compound, symmetry, functional, "calculated direct gap Eg,dir [eV]"
O4SiSn, "Cmmm, No. 65", DFT-HSE06, 4.015